Computed values

| Crystal | Space group | Functional | Remark | Formation energy per atom [eV/atom] |
|---|---|---|---|---|
| AgAuI₄ | C2/m | r2SCAN+D3(BJ) | - | -0.33 |
| Co₂TiSi₂ | I4/mmm | r2SCAN+rVV10 | doubtful: it includes the strain energy of another functional's geometry | -0.57 |
| Ti₂TaAl | P4/mmm | r2SCAN+SOC | doubtful: it includes the strain energy of another functional's geometry | -0.23 |
| BaCaFeN₂ | C2/m | PET-OMat-S (machine-learned potential) | - | -0.64 |
| Ag₃Ir₂Co₅ | P3m1 | PET-OMat-S (machine-learned potential) | - | 0.21 |
| BiAlF₆ | R3̄ | DFT-LDA | - | -3.15 |
| Zr₂V₂Si₃ | C2/m | PET-OMAD-S (machine-learned potential) | - | -0.59 |
| HfTiMo2N2 | Pm | LAK | doubtful: it includes the strain energy of another functional's geometry | -0.87 |
| Ti₅IrGa₂ | I4/mmm | r2SCAN meta-GGA | - | -0.55 |
| Al₄NP₂Sb | Amm2 | GGA-PBEsol | - | -0.35 |
| B₄NPAs₂ | P4̄m2 | r2SCAN meta-GGA | - | -0.07 |
| MgMnSTe | P4/mmm | r2SCAN meta-GGA | not the ground state | -0.92 |
| ordered Mg₀.₂₅Cd₀.₇₅S₀.₅Se₀.₅ | R3m | PET-MAD-S 1.6 (machine-learned potential) | - | -0.91 |
| CePt₂P₂ | I4/mmm | PET-OMat-S (machine-learned potential) | - | -0.86 |
| K₂CaPbI₆ | Fm3̄m | PET-OMAD-S (machine-learned potential) | - | -1.31 |
| Sc₂LiCu₂ | I4/mmm | r2SCAN+rVV10 | - | -0.07 |
| Mg2Fe3Ge | R-3m | WC | doubtful: it includes the strain energy of another functional's geometry | -0.07 |
| LaPt₅As | P4/mmm | HSE06 hybrid DFT | doubtful: it includes the strain energy of another functional's geometry | -0.77 |
| Hf₂ZrSnTe₆S₂ | P2/m | HSE06 hybrid DFT | doubtful: it includes the strain energy of another functional's geometry | -0.94 |
| Cd₃Pb₂Se₅ | Imm2 | HSE06 hybrid DFT | - | -0.59 |
| Pd₅CuAg₄ | P4/mmm | PET-OMat-S (machine-learned potential) | - | -0.06 |
| SbGaO3 | Pm-3m | DFT-LDA | - | -1.45 |
| SnPtTe₄ | C2/m | SCAN+rVV10 | - | -0.30 |
| VNiSi | P6̄2m | r2SCAN meta-GGA | not the ground state | -0.61 |
| C₃H₇NO₂Te | P2₁2₁2₁ | r2SCAN+D3(BJ)-ATM | - | -0.40 |
| SrZn₂InGe | I4mm | PET-OMAD-S (machine-learned potential) | - | -0.34 |
| NiWAs2 | P63/mmc | DFT-LDA | - | -0.20 |
| CaNi₂AlGa | I4̄m2 | r2SCAN meta-GGA | - | -0.40 |
| Mg2Cd3AgCu2 | C222 | HSE06 hybrid DFT | doubtful: it includes the strain energy of another functional's geometry | -0.05 |
| ordered PbSe₀.₈Te₀.₂ | P3̄m1 | GGA-PBEsol | - | -0.36 |
| K₃TaSe₃Te | Cmc2₁ | DFT-LDA | doubtful: it includes the strain energy of another functional's geometry | -1.05 |
| MgScPdNi | F4̄3m | PET-OMat-S (machine-learned potential) | - | -0.57 |